Simulation summary

Crystal & System & Functional & Remark & Core-level C 1s binding-energy shift (relative to C bonded to H, 2 C and Mg in gaseous MgCp2) [eV] \\
\hline
dehydrated a-SiO₂ surface carrying free OH groups (1.4 per nm²) alongside strained, exposed Si atoms & C atom (in C5H5Mg; bonded to H, 2 C and Mg; one of 5 alike) of reacted MgCp2 (split into C5H5Mg (on O) and C5H5 (on Si)), coverage 0.69 per nm² & HSE06 ΔSCF on r²SCAN+rVV10 geometries & not checked against measurements; one small patch, and a learned potential made the glass; the surface is metastable, as it has a lower form; other products may be lower & 0.31 \\